Compound; Space group; Theory; Result
Mg₂RhGa₃; #194; DFT (r2SCAN); "Rh 4d electron count per atom (filled states) 8.5; centre of gravity of the occupied Rh 4d states with respect to the Fermi energy -2.59 eV; Ga 4s electron count per atom (filled states) 1.1; centre of gravity of the occupied Ga 4s states with respect to the Fermi energy -6.93 eV; Ga 4p electron count per atom (filled states) 2.7; centre of gravity of the occupied Ga 4p states with respect to the Fermi energy -3.78 eV"
SrRuO4Cl; P-1; DFT (r2SCAN); "Ru 4d electron count per atom (filled states) 5.2; occupied Ru 4d band centre relative to the VBM -6.78 eV; Cl 3p electron count per atom (filled states) 5.7; occupied Cl 3p band centre relative to the VBM -1.69 eV; O 2p electron count per atom (filled states) 4.7; occupied O 2p band centre relative to the VBM -4.12 eV"
CeTcPH; #129; DFT (r2SCAN); "P 3p electron count per atom (filled states) 3.4; centre of gravity of the occupied P 3p states with respect to the Fermi energy -4.35 eV; H 1s electron count per atom (filled states) 1.1; centre of gravity of the occupied H 1s states with respect to the Fermi energy -4.46 eV"
EuH2; P63/mmc; DFT (r2SCAN); "Eu 5d electron count per atom (filled states) 1.5; centre of gravity of the occupied Eu 5d states with respect to the Fermi energy -4.38 eV; Eu 4f electron count per atom (filled states) 6.9; centre of gravity of the occupied Eu 4f states with respect to the Fermi energy -0.60 eV; H 1s electron count per atom (filled states) 1.1; centre of gravity of the occupied H 1s states with respect to the Fermi energy -4.57 eV"
Au₈GaAl₂; #12; DFT (r2SCAN); "Au 5d electron count per atom (filled states) 9.7; centre of gravity of the occupied Au 5d states with respect to the Fermi energy -5.00 eV; Ga 4s electron count per atom (filled states) 1.4; centre of gravity of the occupied Ga 4s states with respect to the Fermi energy -6.69 eV; Ga 4p electron count per atom (filled states) 2.4; centre of gravity of the occupied Ga 4p states with respect to the Fermi energy -4.21 eV"
Ba2Pd4In3Bi; P-4m2; DFT (r2SCAN); "Ba 5p electron count per atom (filled states) 6.0; centre of gravity of the occupied Ba 5p states with respect to the Fermi energy -13.66 eV; Pd 4d electron count per atom (filled states) 9.4; centre of gravity of the occupied Pd 4d states with respect to the Fermi energy -2.87 eV; In 5s electron count per atom (filled states) 1.4; centre of gravity of the occupied In 5s states with respect to the Fermi energy -5.46 eV"
Hf₂NbMn₈Al; #156; DFT (r2SCAN); "Al 3p electron count per atom (filled states) 2.7; centre of gravity of the occupied Al 3p states with respect to the Fermi energy -3.17 eV"
Cs2Li2NpS4; C2/m; r²SCAN+rVV10; "Cs 5p electron count per atom (filled states) 5.9; occupied Cs 5p band centre relative to the VBM -8.20 eV; Np 6d electron count per atom (filled states) 2.3; Np 5f electron count per atom (filled states) 3.9; occupied Np 5f band centre relative to the VBM -0.62 eV; S 3p electron count per atom (filled states) 4.9"
BiRu2O7; I212121; DFT (r2SCAN); "Bi 6s electron count per atom (filled states) 1.5; centre of gravity of the occupied Bi 6s states with respect to the Fermi energy -8.89 eV; Bi 6p electron count per atom (filled states) 1.2; centre of gravity of the occupied Bi 6p states with respect to the Fermi energy -4.35 eV; Ru 4d electron count per atom (filled states) 5.6; centre of gravity of the occupied Ru 4d states with respect to the Fermi energy -4.44 eV"
Na₂GeBr₄; #55; r²SCAN+rVV10; "Ge 4s electron count per atom (filled states) 2.0; occupied Ge 4s band centre relative to the VBM -6.01 eV; Ge 4p electron count per atom (filled states) 1.6; Br 4p electron count per atom (filled states) 5.5; occupied Br 4p band centre relative to the VBM -2.15 eV"
Sr₃Ga₂Al₄; #12; DFT (r2SCAN); "Ga 4s electron count per atom (filled states) 1.2; centre of gravity of the occupied Ga 4s states with respect to the Fermi energy -6.56 eV; Ga 4p electron count per atom (filled states) 2.6; centre of gravity of the occupied Ga 4p states with respect to the Fermi energy -2.38 eV; Al 3p electron count per atom (filled states) 2.5; centre of gravity of the occupied Al 3p states with respect to the Fermi energy -2.17 eV"
C₂₂H₂₀N₂O₃; #1; r²SCAN+rVV10; "N 2p electron count per atom (filled states) 2.5; occupied N 2p band centre relative to the VBM -6.71 eV"
BaSrLaWO₆; #16; r²SCAN+U; "W 5d electron count per atom (filled states) 3.2; occupied W 5d band centre relative to the VBM -5.22 eV; O 2p electron count per atom (filled states) 5.0; occupied O 2p band centre relative to the VBM -4.00 eV"
C₁₂H₈Br₂N₄Ni; #2; r²SCAN+rVV10; "H 1s electron count per atom (filled states) 0.7; occupied H 1s band centre relative to the VBM -6.67 eV; Br 4p electron count per atom (filled states) 5.6; occupied Br 4p band centre relative to the VBM -1.88 eV"
YbMnF₅; #15; r²SCAN+U; "Yb 5d electron count per atom (filled states) 0.9; occupied Yb 5d band centre relative to the VBM -5.28 eV; Yb 4f electron count per atom (filled states) 13.1; occupied Yb 4f band centre relative to the VBM -1.68 eV; Mn 3d electron count per atom (filled states) 5.1; occupied Mn 3d band centre relative to the VBM -2.55 eV"
La₂Pd₄GaSn; #164; DFT (r2SCAN); "Sn 5p electron count per atom (filled states) 2.8; centre of gravity of the occupied Sn 5p states with respect to the Fermi energy -2.86 eV"
CeHgV₂O₈; #119; DFT (r2SCAN); "V 3d electron count per atom (filled states) 2.9; occupied V 3d band centre relative to the VBM -2.86 eV; O 2p electron count per atom (filled states) 4.8; occupied O 2p band centre relative to the VBM -1.87 eV"
SrPtSb; #187; r²SCAN+rVV10; "Pt 5d electron count per atom (filled states) 9.3; centre of gravity of the occupied Pt 5d states with respect to the Fermi energy -2.91 eV; Sb 5s electron count per atom (filled states) 1.7; centre of gravity of the occupied Sb 5s states with respect to the Fermi energy -9.60 eV; Sb 5p electron count per atom (filled states) 4.0; centre of gravity of the occupied Sb 5p states with respect to the Fermi energy -2.80 eV"
LaCoN; P42/mmc; DFT (r2SCAN); "La 5d electron count per atom (filled states) 1.9; centre of gravity of the occupied La 5d states with respect to the Fermi energy -2.73 eV; La 4f electron count per atom (filled states) 0.2; centre of gravity of the occupied La 4f states with respect to the Fermi energy -2.02 eV; Co 3d electron count per atom (filled states) 7.6; centre of gravity of the occupied Co 3d states with respect to the Fermi energy -2.22 eV"
Li₄Ca₃Si₂N₆; #12; DFT (r2SCAN); "Si 3p electron count per atom (filled states) 1.1; occupied Si 3p band centre relative to the VBM -3.98 eV; N 2p electron count per atom (filled states) 4.7; occupied N 2p band centre relative to the VBM -2.27 eV"
Cs₂MnGaS₄; #70; r²SCAN+rVV10; "Ga 4p electron count per atom (filled states) 1.8; S 3p electron count per atom (filled states) 4.9; occupied S 3p band centre relative to the VBM -2.35 eV"
C₂₀H₁₆Br₂CuN₈O₈; #2; r²SCAN+rVV10; "Cu 3d electron count per atom (filled states) 9.3; occupied Cu 3d band centre relative to the VBM -2.36 eV; C 2p electron count per atom (filled states) 2.4; occupied C 2p band centre relative to the VBM -5.66 eV; O 2p electron count per atom (filled states) 4.6; occupied O 2p band centre relative to the VBM -4.05 eV"
NbNi₃Ga₂; #123; DFT (r2SCAN); "Nb 4d electron count per atom (filled states) 4.3; centre of gravity of the occupied Nb 4d states with respect to the Fermi energy -2.46 eV; Ni 3d electron count per atom (filled states) 8.9; centre of gravity of the occupied Ni 3d states with respect to the Fermi energy -2.30 eV; Ga 4s electron count per atom (filled states) 1.1; centre of gravity of the occupied Ga 4s states with respect to the Fermi energy -7.86 eV"
β-LaNiSb₃; -; DFT (r2SCAN); "Sb 5s electron count per atom (filled states) 1.7; centre of gravity of the occupied Sb 5s states with respect to the Fermi energy -9.41 eV; Sb 5p electron count per atom (filled states) 3.4; centre of gravity of the occupied Sb 5p states with respect to the Fermi energy -3.03 eV"
La₄Bi₂N₂Se; #12; r²SCAN+rVV10; "La 5d electron count per atom (filled states) 1.7; centre of gravity of the occupied La 5d states with respect to the Fermi energy -2.82 eV; La 4f electron count per atom (filled states) 0.2; centre of gravity of the occupied La 4f states with respect to the Fermi energy -2.14 eV; Bi 6s electron count per atom (filled states) 1.7; centre of gravity of the occupied Bi 6s states with respect to the Fermi energy -10.57 eV"
Bi2ZnVO6; Cm; r²SCAN+U; "V 3d electron count per atom (filled states) 3.0; occupied V 3d band centre relative to the VBM -3.41 eV; O 2p electron count per atom (filled states) 5.0; occupied O 2p band centre relative to the VBM -3.73 eV"
CaPtInSn; #36; DFT (r2SCAN); "Sn 5s electron count per atom (filled states) 1.4; centre of gravity of the occupied Sn 5s states with respect to the Fermi energy -7.78 eV; Sn 5p electron count per atom (filled states) 3.0; centre of gravity of the occupied Sn 5p states with respect to the Fermi energy -3.27 eV"
MgVB₄; #191; DFT (r2SCAN); "V 3d electron count per atom (filled states) 3.8; centre of gravity of the occupied V 3d states with respect to the Fermi energy -2.90 eV; B 2p electron count per atom (filled states) 2.8; centre of gravity of the occupied B 2p states with respect to the Fermi energy -4.99 eV"
ZnGaON; #156; DFT (r2SCAN); "O 2p electron count per atom (filled states) 5.2; occupied O 2p band centre relative to the VBM -5.12 eV; N 2p electron count per atom (filled states) 4.5; occupied N 2p band centre relative to the VBM -3.41 eV"
Sn₅(BF₄)F₉; #14; r²SCAN+rVV10; "Sn 5s electron count per atom (filled states) 1.7; occupied Sn 5s band centre relative to the VBM -2.96 eV; Sn 5p electron count per atom (filled states) 0.9; occupied Sn 5p band centre relative to the VBM -3.31 eV; B 2p electron count per atom (filled states) 0.8; occupied B 2p band centre relative to the VBM -6.83 eV"
SiBr3; C2/m; r²SCAN+rVV10; "Si 3p electron count per atom (filled states) 2.2; Br 4p electron count per atom (filled states) 5.3; occupied Br 4p band centre relative to the VBM -1.71 eV"
MgAgAs-type YAuPb; -; DFT (r2SCAN); "Y 4d electron count per atom (filled states) 2.0; centre of gravity of the occupied Y 4d states with respect to the Fermi energy -2.80 eV; Au 5d electron count per atom (filled states) 9.5; centre of gravity of the occupied Au 5d states with respect to the Fermi energy -5.50 eV; Pb 6s electron count per atom (filled states) 1.6; centre of gravity of the occupied Pb 6s states with respect to the Fermi energy -9.16 eV"